DFT results

Formula	Symmetry	System	Functional	Remark	Result	experiment
orthorhombic perovskite barium metatitanate	-	-	PBEsol	-	ΔE relative to P63/mmc -13.27 meV atom⁻¹	-
w-boron nitride	P6₃mc, #186	-	PET-OMAD-S (machine-learned potential)	doubtful: it includes the strain energy of another functional's geometry	ΔE relative to P63/mmc -15.91 meV atom⁻¹	-
WC-type niobium(III) nitride	P6̄m2, #187	-	PBEsol	doubtful: it includes the strain energy of another functional's geometry	ΔE relative to P63/mmc -13.05 meV atom⁻¹	-
InS (indium(II) sulfide)	P6₃/mmc, #194	started as NiAs type	rev-vdW-DF2	doubtful: it includes the strain energy of another functional's geometry	ΔE relative to P63/mmc 108.5 meV atom⁻¹	-
alpha-NaS	P-62m	-	r2SCAN	doubtful: it includes the strain energy of another functional's geometry	ΔE relative to P63/mmc 2.03 meV atom⁻¹	-
MgZn	R3̄m, #166	-	PET-OMAD-S (machine-learned potential)	-	ΔE relative to P63/mmc 92.25 meV atom⁻¹	-
L12 MnZn₃	-	-	PET-OMat-S (machine-learned potential)	not the ground state	ΔE relative to P63/mmc -28.23 meV atom⁻¹	-
CuSn3	C2/m	-	r2SCAN	doubtful: it includes the strain energy of another functional's geometry	ΔE relative to P63/mmc -77.65 meV atom⁻¹	-
BaCO₃ (barium carbonate)	R32, #155	-	PBE	-	ΔE relative to P63/mmc -43.97 meV atom⁻¹	-
2H-germanium	-	started as lonsdaleite	PBEsol	-	ΔE relative to P63/mmc 5.46 meV atom⁻¹; polycrystalline Poisson's ratio ν (Hill average) 0.218; Vickers hardness HV from an empirical formula 6.968 GPa; polycrystalline longitudinal sound velocity 4.936 km s⁻¹; polycrystalline shear wave velocity 2.964 km s⁻¹; ΘD (elastic) 343.4 K	Ge (Fd-3m): Poisson's ratio = 0.26 (296 K), microindentation hardness = 800 kgf/mm² (single crystal), longitudinal speed of sound = 5.18 km/s (293 K), Debye temperature = 374 K (pure); Ge (cubic, Fd-3m): transverse speed of sound = 3.207 km/s (0 K)
C (carbon)	R3̄m, #166	started as R-3m (form 1)	AIREBO (force field)	doubtful: it includes the strain energy of another functional's geometry	ΔE relative to P63/mmc 0.24 meV atom⁻¹	-
copper monobromide-IV	P4/nmm, #129	-	PET-MAD-S 1.6+D3(BJ) (machine-learned potential)	-	ΔE relative to P63/mmc -48.06 meV atom⁻¹	-
cubic barium zirconium oxide	Pm3̄m, #221	started as R3m	SevenNet-l3i5 (machine-learned potential)	-	ΔE relative to P63/mmc -53.62 meV atom⁻¹	-
fcc metallic silver	-	-	SCAN	doubtful: it includes the strain energy of another functional's geometry	ΔE relative to P63/mmc 0.56 meV atom⁻¹	-
FeSe (iron monoselenide)	P6₃mc, #186	-	LDA	doubtful: it includes the strain energy of another functional's geometry	ΔE relative to P63/mmc 144.4 meV atom⁻¹	-
SOD-magnesium monoxide	-	-	PBE	doubtful: it includes the strain energy of another functional's geometry	ΔE relative to P63/mmc 92.94 meV atom⁻¹	-
GeC	P-6m2	-	r2SCAN	doubtful: it includes the strain energy of another functional's geometry	ΔE relative to P63/mmc 815.5 meV atom⁻¹	-
MoP (molybdenum monophosphide)	P6₃/mmc, #194	started as NiAs type	PW91	doubtful: it includes the strain energy of another functional's geometry	ΔE relative to P63/mmc 31.14 meV atom⁻¹	-
3C-SiC	F-43m	-	LDA	-	ΔE relative to P63/mmc -676.9 meV atom⁻¹	-
β-elemental tin	I4₁/amd, #141	-	PBE	doubtful: it includes the strain energy of another functional's geometry	ΔE relative to P63/mmc 15.74 meV atom⁻¹	-
fluorite-type silicon(IV) oxide	-	-	MACE-MPA-0 (machine-learned potential)	-	ΔE relative to P63/mmc 1148 meV atom⁻¹	-
CaMnO₃ (calcium manganese oxide)	Pm3̄m, #221	-	CHGNet 0.3.0 (machine-learned potential)	not the ground state	ΔE relative to P63/mmc -10.73 meV atom⁻¹	-
GaS (gallium monosulfide)	R3̄m, #166	-	PBEsol+D3	-	ΔE relative to P63/mmc 5.58 meV atom⁻¹	-
rock-salt HfN	Fm-3m	-	PBE	doubtful: it includes the strain energy of another functional's geometry	ΔE relative to P63/mmc -22.18 meV atom⁻¹	-